First-principles data

| compound | case | method | remark | result |
|---|---|---|---|---|
| amorphous Si2N2O terminated with 1.7 NH2, 3.4 OH and 3.4 NH groups per nm² | etch step (*N)(*O)2SiF + HF(g) + H2O(g) → (*N)(*O)SiF2 + *OH + H2O(g) (HF breaking the Si-O back bond, with H2O as the proton's relay), bond cleavage at the Si initially bound to F (1.59 Å), O (1.62 Å), O (1.62 Å) and N (1.70 Å), the broken bond being 1.62 Å long, 1.18 nm² cell | HSE06-D3(BJ)//r2SCAN+rVV10 | not checked against measurements; one patch of a glass that a learned potential made; one site of one small amorphous model; the surface is metastable, as it has a lower form | co-adsorption energy of both molecules before reaction (negative if bound) -1.44 eV; reaction energy (from the separated reactants to the separated products, at the best site found) -0.35 eV |
| β-Si3N4(0001) with 6.0 Cl and 6.0 NH per nm² | etch step (*N)2(*NH)SiCl + HF(g) + NH3(g) → (*N)2SiClF + *NH2 + NH3(g) (HF breaking the Si-N back bond (to *NH), with NH3 as the proton's relay), 1.50 nm² cell | RPBE//r2SCAN+rVV10 | not checked against measurements | co-adsorption energy of both molecules before reaction (negative if bound) -0.19 eV |
| Si0.5Ge0.5(100), with OH on each dimer's Si and H on its Ge, on alternate sides of the row | etch step (*GeH)(*Si)2Si(OH) + HF(g) + HF(g) → (*GeH)(*Si)SiF(OH) + *SiH + HF(g) (HF breaking the Si-Si back bond, with a second HF as the proton's relay), at the Si that starts bonded to O at 1.66, Si at 2.35, Si at 2.36 and Ge at 2.47 Å, whose 2.35 Å bond breaks, 1.22 nm² cell | r2SCAN+rVV10 | not checked against measurements; one random arrangement of the alloy | co-adsorption energy of both molecules before reaction (negative if bound) -1.44 eV; reaction energy (from the separated reactants to the separated products) -0.69 eV; reaction energy (from the separated reactants to the separated products, at the best site found) -1.09 eV; reaction energy (from the separated reactants to the adsorbed products, before desorption) -1.25 eV |
| (0001) face of alpha-quartz SiO2 bearing 9.7 geminal silanols per square nanometer | etch step (*O)Si(OH)3 + H2O(g) + H2O(g) → *OH + H2O(g) + Si(OH)4(g) (H2O breaking the last Si-O back bond, with a second H2O as the proton's relay; once the site has reacted with 1 H2O), cell area 1.44 nm² | HSE06-D3(BJ)//r2SCAN+rVV10 with a CCSD(T) cluster correction | not checked against measurements | co-adsorption energy of both molecules before reaction (negative if bound) -1.21 eV |
| H-terminated Ge(110) (one H per surface Ge atom) | etch step (*Ge)Ge(OH)3 + H2O(g) + NH3(g) → *GeH + Ge(OH)4(g) + NH3(g) (H2O breaking the last Ge-Ge back bond, with NH3 as the proton's relay; once the site has reacted with 2 H2O), cell area 1.36 nm² | RPBE//r2SCAN+rVV10 | not checked against measurements | co-adsorption energy of both molecules before reaction (negative if bound) -0.45 eV |
| GaN (0001) slab carrying 0.75 Cl per top Ga | etch step *GaCl + *N + HF(g) + H2O(g) → *GaCl-F + *N-H + H2O(g), where F is shared with Ga and Ga (HF splitting its H-F bond over GaCl and N, with H2O as the proton's relay), initial d(N–Ga) = 1.93, 1.94, 1.95, 1.98 Å at one N site, 1.05 nm² supercell | rev-vdW-DF2//r2SCAN+rVV10 | not checked against measurements; other bonds change too; the polar slab has an unscreened field | co-adsorption energy of both molecules before reaction (negative if bound) -0.97 eV |